* α′-Ag3In (Pm-3m), (111) surface, 12.2 Å film: r2SCAN+SOC electronic density of states near the Fermi level (within about 0.2 eV) 0.351 states/eV per atom
* cesium potassium indium arsenide (Cs3K9In2As6) (Pm, monoclinic): PBE E_form -0.39 eV per atom